Calculated properties

At the r2SCAN+U level, CaFe₂Ti₂(PO₄)₆ (space group R3) shows a mean phonon frequency (Ca) of 163 cm-1, a mean phonon frequency (Fe) of 265 cm-1, a mean phonon frequency (Ti) of 319 cm-1, a mean phonon frequency (P) of 616 cm-1 and a mean phonon frequency (O) of 496 cm-1.
According to r²SCAN, ordered CaZr₀.₅Ti₀.₅SiO₅ (space group P-1) has a mean phonon frequency (Ca) of 201 cm-1, a mean phonon frequency (Zr) of 226 cm-1, a mean phonon frequency (Ti) of 310 cm-1, a mean phonon frequency (Si) of 580 cm-1 and a mean phonon frequency (O) of 472 cm-1.
According to r²SCAN, hexagonal BaTcO₃ has a mean phonon frequency (Ba) of 104 cm-1, a mean phonon frequency (Tc) of 243 cm-1 and a mean phonon frequency (O) of 404 cm-1.
According to r²SCAN, Ba₂Y₃Si₂O₈F₅ (space group Pba2) has a mean phonon frequency (Ba) of 100 cm-1, a mean phonon frequency (Y) of 197 cm-1, a mean phonon frequency (Si) of 593 cm-1, a mean phonon frequency (O) of 471 cm-1 and a mean phonon frequency (F) of 256 cm-1.
At the r²SCAN level, Sr₃CoN₃ (space group P6₃/m) shows a mean phonon frequency (Sr) of 132 cm-1, a mean phonon frequency (Co) of 249 cm-1 and a mean phonon frequency (N) of 394 cm-1.
At the r²SCAN level, PrMgPt (space group P-62m) shows a mean phonon frequency (Pr) of 95 cm-1, a mean phonon frequency (Mg) of 220 cm-1 and a mean phonon frequency (Pt) of 73 cm-1.
According to r2SCAN+rVV10, BaCaSnSb2 (space group Cmc21) has a mean phonon frequency of 98 cm-1, a Debye temperature of the mean phonon frequency of 187 K, a widest phonon gap of 14 cm-1, a zero point energy of 18.1 meV/atom and an isochoric specific heat at 298 K of 0.226 J/(g K).
According to r²SCAN, ZrPdGe (space group Pnma) has a mean phonon frequency (Zr) of 164 cm-1, a mean phonon frequency (Pd) of 137 cm-1 and a mean phonon frequency (Ge) of 194 cm-1.
According to r2SCAN+rVV10, Ca₆TeSe₅ (space group C2/m) has a mean phonon frequency (Ca) of 174 cm-1, a mean phonon frequency (Te) of 106 cm-1 and a mean phonon frequency (Se) of 127 cm-1.
According to r2SCAN+U, Ba₂GaMoO₆ (space group I4/mmm) has a mean phonon frequency (Ba) of 121 cm-1, a mean phonon frequency (Ga) of 203 cm-1, a mean phonon frequency (Mo) of 258 cm-1 and a mean phonon frequency (O) of 386 cm-1.
At the r2SCAN+rVV10 level, Cu₃NbTe₂Se₂ (space group Cmm2) shows a mean phonon frequency (Cu) of 138 cm-1, a mean phonon frequency (Nb) of 221 cm-1, a mean phonon frequency (Te) of 122 cm-1 and a mean phonon frequency (Se) of 161 cm-1.
At the r2SCAN+rVV10 level, In₂S₃ (space group P6₁) shows a mean phonon frequency (In) of 122 cm-1 and a mean phonon frequency (S) of 243 cm-1.
According to r2SCAN+rVV10, La₂TeI₂ (space group R-3m) has a mean phonon frequency (La) of 96 cm-1, a mean phonon frequency (Te) of 122 cm-1 and a mean phonon frequency (I) of 75 cm-1.
According to r2SCAN+rVV10, Ba₂GaSnAs (space group P2₁/m) has a mean phonon frequency (Ba) of 78 cm-1, a mean phonon frequency (Ga) of 139 cm-1, a mean phonon frequency (Sn) of 91 cm-1 and a mean phonon frequency (As) of 138 cm-1.
At the r²SCAN level, KLaSi(CN2)4 (space group P21212) shows a mean phonon frequency (K) of 100 cm-1, a mean phonon frequency (La) of 131 cm-1, a mean phonon frequency (Si) of 533 cm-1, a mean phonon frequency (C) of 862 cm-1 and a mean phonon frequency (N) of 587 cm-1.
According to r2SCAN+rVV10, Tl4ThTe4 (space group C2/m) has a mean phonon frequency (Tl) of 43 cm-1, a mean phonon frequency (Th) of 86 cm-1 and a mean phonon frequency (Te) of 89 cm-1.
According to r²SCAN, YAB (YAl3(BO3)4) (space group R32) has a mean phonon frequency (Y) of 171 cm-1, a mean phonon frequency (Al) of 421 cm-1, a mean phonon frequency (B) of 918 cm-1 and a mean phonon frequency (O) of 552 cm-1.
According to r²SCAN, ErPt₂Si₂ (space group P4/nmm) has a mean phonon frequency (Er) of 90 cm-1, a mean phonon frequency (Pt) of 106 cm-1 and a mean phonon frequency (Si) of 314 cm-1.
According to r²SCAN, UFe3B2 (space group P6/mmm) has a mean phonon frequency (U) of 95 cm-1, a mean phonon frequency (Fe) of 233 cm-1 and a mean phonon frequency (B) of 512 cm-1.
According to r2SCAN+rVV10, YSb3S6 (space group P21/m) has a mean phonon frequency (Y) of 145 cm-1, a mean phonon frequency (Sb) of 108 cm-1 and a mean phonon frequency (S) of 224 cm-1.
At the r²SCAN level, CuMnTeS (space group R3m) shows a mean phonon frequency (Cu) of 138 cm-1, a mean phonon frequency (Mn) of 156 cm-1, a mean phonon frequency (Te) of 107 cm-1 and a mean phonon frequency (S) of 244 cm-1.
At the r2SCAN+U level, CdMn₂O₄ (space group I4₁/amd) shows a mean phonon frequency (Cd) of 131 cm-1, a mean phonon frequency (Mn) of 270 cm-1 and a mean phonon frequency (O) of 436 cm-1.
At the r2SCAN+rVV10 level, RbGaSbH (space group P3m1) shows a mean phonon frequency (Rb) of 74 cm-1, a mean phonon frequency (Ga) of 154 cm-1, a mean phonon frequency (Sb) of 112 cm-1 and a mean phonon frequency (H) of 1030 cm-1.
According to r2SCAN+U, LiVO(PO₄) (space group Pnma) has a mean phonon frequency (Li) of 323 cm-1, a mean phonon frequency (V) of 351 cm-1, a mean phonon frequency (P) of 645 cm-1 and a mean phonon frequency (O) of 504 cm-1.